Computed values

r²SCAN run on Ti6AuGa in Pm-3, (110) surface, ending in half a plane of Ti over 2 Ti and AuGa finished: Ti surface-atom displacement along the outward normal, referenced to the slab center = -0.28 Å
r²SCAN run on Al5O8(10-13) in #186, top layer AlO2 (out of AlO6), then AlO3 and, on the other side, top layer 2 O, then Al, 4 O (out of AlO6) and AlO2 finished: averaged surface energy E_surf = 1.24 J/m², isotropic part of the mean tensile surface stress = 0.4 N/m
r2SCAN with HSE06 band edges run on MgTi2O2(PO4)2 in P21/c, Mg on Ti's site finished: full width at half maximum of the emission band at 300 K for electron capture at charge -1 = 0.87 eV
r²SCAN run on Hf3AlN(010) in #63, top layer a half layer of Al, then 2 Hf finished: surface energy γ = 2.28 J/m²
r2SCAN with HSE06 band edges run on Li4SeO5 in C2/c, Fe on Li's site, site 8f at 0.2 0.34 0.15 (remark: further charges may be stable) finished: number of unpaired electrons (q = +2) = 5, number of unpaired electrons (q = +1) = 4, number of unpaired electrons (q = -1) = 4
r2SCAN+rVV10 run on InSbF4 in #14 finished: monolayer IP = 6.32 eV, single-layer electron affinity = 1.89 eV, layer thickness between outermost atomic planes = 3.12 Å, layer-to-layer distance in the crystal = 4.29 Å, minimum interlayer atom–atom distance = 2.82 Å
r²SCAN run on BiAlIrO6 in P-31c, (10-10) surface, ending in Al (out of AlIr) over half a plane of O, half a plane of O, Ir (out of AlIr) and Bi2O4 finished: Al surface-atom displacement along the outward normal, referenced to the slab center = -0.44 Å
r2SCAN with HSE06 band edges run on AgGaGeS4 (silver gallium germanium sulfide) in #82, germanium monovacancy (V_Ge) finished: trap level Et − Ev (2+/0) = 0.67 eV, trap depth Ec − Et (2+/0) = 2.40 eV, trap level Et − Ev (3-/4-) = 2.62 eV, trap depth Ec − Et (3-/4-) = 0.45 eV